{"compound": "the aqueous conversion of [Cd(C6H5N3)(H2O)5]²⁺ (octahedral, singlet, ligand bound by 1 ring N, protonated at ring N) to [Cd(C6H5N3)(H2O)4]²⁺ (trigonal bipyramidal, singlet, ligand bound by 1 ring N, protonated at ring N)", "system": "balanced by liquid water; ligand, in any protonation state: benzotriazole", "method": "r2SCAN-D4/SMD//B3LYP-D4 with no outer waters", "remark": "not checked against measurements", "ΔG°(25 °C) [kJ/mol]": 14.4}
{"compound": "aqueous conversion of [Ru(S2O3)(H2O)5]⁺ (octahedral, doublet, ligand bound by 1 S) to [Ru(S2O3)(H2O)4]⁺ (octahedral, doublet, ligand bound by 1 S and 1 sulfuryl O)", "system": "balanced by liquid water; ligand, in any protonation state: thiosulfate", "method": "ωB97M-V/SMD//B3LYP-D4 with no outer waters", "remark": "not checked against measurements", "ΔG°(25 °C) [kJ/mol]": 4.9}
{"compound": "aqueous conversion of [Cu(NCS)(H2O)5]⁺ (octahedral, doublet, ligand bound by 1 N) to [Cu(NCS)(H2O)4]⁺ (square pyramidal, doublet, ligand bound by 1 N)", "system": "balanced by liquid water; ligand, in any protonation state: thiocyanate", "method": "LC-ωPBE-D3(BJ)/SMD//B3LYP-D4 with no outer waters", "remark": "not checked against measurements", "ΔG°(25 °C) [kJ/mol]": -1.2}
{"compound": "aqueous conversion of [Ba(C2H4NO2)(H2O)8]⁺ (distorted tricapped trigonal prismatic, singlet, ligand bound by 1 carboxyl O) to [Ba(C2H4NO2)(H2O)6]⁺ (dodecahedral, singlet, ligand bound by 2 carboxyl O)", "system": "balanced by liquid water; ligand, in any protonation state: glycinate", "method": "LC-ωPBE-D3(BJ)/SMD//B3LYP-D4 with no outer waters", "remark": "not checked against measurements", "ΔG°(25 °C) [kJ/mol]": -6.1}
{"compound": "aqueous conversion of [Ta(C2H3O2)(OH)4(H2O)] (octahedral, singlet, ligand bound by 1 carboxyl O) to [TaO(C2H3O2)(OH)2(H2O)] (octahedral, singlet, ligand bound by 2 carboxyl O)", "system": "balanced by liquid water; ligand, in any protonation state: acetate", "method": "r2SCAN-D4/SMD//B3LYP-D4 with no outer waters", "remark": "not checked against measurements", "ΔG°(25 °C) [kJ/mol]": 23.3}
{"compound": "the aqueous conversion of [Sn(OH)2(H2O)] (distorted trigonal pyramidal, singlet) to [Sn(OH)2] (bent, singlet)", "system": "balanced by liquid water", "method": "LC-ωPBE-D3(BJ)/SMD//B3LYP-D4 with no outer waters", "remark": "not checked against measurements", "ΔG°(25 °C) [kJ/mol]": 11.4}
{"compound": "aqueous conversion of [Co(HO2)(O2)(H2O)4] (octahedral, quintet, ligand bound by 2 O, protonated at O) to [Co(HO2)(O2)(H2O)3] (octahedral, singlet, ligand bound by 3 O, protonated at O)", "system": "balanced by liquid water; ligand, in any protonation state: peroxide", "method": "LC-ωPBE-D3(BJ)/SMD//B3LYP-D4 with no outer waters", "remark": "not checked against measurements; a ligand is largely a radical, so the oxidation state is only formal", "ΔG°(25 °C) [kJ/mol]": 55.3}
{"compound": "aqueous conversion of [Cu(C4H5NO4)(H2O)]⁻ (T-shaped, singlet, ligand bound by 1 amine N and 1 carboxyl O) to [Cu(C4H6NO4)(OH)]⁻ (linear, singlet, ligand bound by 1 amine N, protonated at carboxyl O)", "system": "balanced by liquid water; ligand, in any protonation state: L-aspartate", "method": "ωB97M-V/SMD//B3LYP-D4 with no outer waters", "remark": "not checked against measurements", "ΔG°(25 °C) [kJ/mol]": 12.5}
{"compound": "aqueous conversion of [W(OH)3(H2O)3]⁺ (distorted octahedral, triplet) to [WO(OH)(H2O)4]⁺ (octahedral, singlet)", "system": "equation balanced using liquid H2O", "method": "ωB97M-V/SMD//B3LYP-D4 with no outer waters", "remark": "not checked against measurements", "ΔG°(25 °C) [kJ/mol]": 25.6}
{"compound": "aqueous conversion of [BiCl(OH)(H2O)4]⁺ (pentagonal pyramidal, singlet) to [BiCl(OH)(H2O)5]⁺ (pentagonal bipyramidal, singlet)", "system": "equation balanced using liquid H2O", "method": "ωB97M-V/SMD//B3LYP-D4 with 12 explicit outer waters and a learned potential's vibrations", "remark": "not checked against measurements; unsure by about 10 kJ/mol", "ΔG°(25 °C) [kJ/mol]": 23.0}
{"compound": "the aqueous conversion of [BaF(OH)(H2O)7] (distorted tricapped trigonal prismatic, singlet) to [BaF(OH)(H2O)5] (capped trigonal prismatic, singlet)", "system": "balanced by liquid water", "method": "r2SCAN-D4/SMD//B3LYP-D4 with no outer waters", "remark": "not checked against measurements", "ΔG°(25 °C) [kJ/mol]": -3.7}
{"compound": "aqueous conversion of [Ga(C2H8N2)2(H2O)2]³⁺ (octahedral, singlet, ligand bound by 4 amine N) to [Ga(C2H9N2)2(OH)2(H2O)]³⁺ (trigonal bipyramidal, singlet, ligand bound by 2 amine N, protonated at amine N ×2)", "system": "balanced by liquid water; ligand, in any protonation state: ethylenediamine", "method": "LC-ωPBE-D3(BJ)/SMD//B3LYP-D4 with no outer waters", "remark": "not checked against measurements", "ΔG°(25 °C) [kJ/mol]": 35.4}
{"compound": "aqueous conversion of [Nb(O2)3(H2O)]⁻ (roughly capped octahedral, singlet, ligand bound by 6 O) to [Nb(HO2)(O2)2(OH)]⁻ (pentagonal pyramidal, singlet, ligand bound by 5 O, protonated at O)", "system": "balanced by liquid water; ligand, in any protonation state: peroxide", "method": "ωB97M-V/SMD//B3LYP-D4 with no outer waters", "remark": "not checked against measurements", "ΔG°(25 °C) [kJ/mol]": 18.1}
{"compound": "the aqueous conversion of [Ge(H2PO4)(OH)3(H2O)] (trigonal bipyramidal, singlet, ligand bound by 1 phosphoryl O, protonated at phosphoryl O ×2) to [Ge(H2PO4)(OH)3] (tetrahedral, singlet, ligand bound by 1 phosphoryl O, protonated at phosphoryl O ×2)", "system": "balanced by liquid water; ligand, in any protonation state: phosphate", "method": "ωB97M-V/SMD//B3LYP-D4 with no outer waters", "remark": "not checked against measurements", "ΔG°(25 °C) [kJ/mol]": -2.6}
{"compound": "the aqueous conversion of [Bi(NH3)3(H2O)3]³⁺ (octahedral, singlet) to [Bi(NH3)3(H2O)5]³⁺ (dodecahedral, singlet)", "system": "balanced by liquid water", "method": "ωB97M-V/SMD//B3LYP-D4 with 12 explicit outer waters and a learned potential's vibrations", "remark": "not checked against measurements; unsure by about 10 kJ/mol", "ΔG°(25 °C) [kJ/mol]": 6.0}
{"compound": "aqueous conversion of [SnF(H2O)3]⁺ (distorted seesaw, singlet) to [SnF(H2O)4]⁺ (square pyramidal, singlet)", "system": "equation balanced using liquid H2O", "method": "r2SCAN-D4/SMD//B3LYP-D4 with no outer waters", "remark": "not checked against measurements", "ΔG°(25 °C) [kJ/mol]": 7.7}